Simulation summary

* the Ir adatom on Si-terminated MnP-type IrSi(011), ideal cut, lowest-energy termination: DFT (PBEsol) (remark: the same calculation in r2SCAN missed its lab check on pure metals' adatoms; the perfect crystal would probably distort at 0 K; the crystal distorts easily, so it may depend on the cell; may not be converged with the cell's size) total activation energy of diffusion (E_form + E_mig), direction perpendicular to [100], stoichiometric crystal at 300 °C 2.72 eV
* the Ni adatom on Ni/Si-terminated fluorite NiSi2(110), ideal cut: RPBE (remark: the same calculation in r2SCAN missed its lab check on pure metals' adatoms; which defect holds an off-stoichiometry is unsure; this ideal face wouldn't be stable in equilibrium) Arrhenius activation energy for diffusion (formation + migration) in direction [-110], stoichiometric material at 300 °C 2.08 eV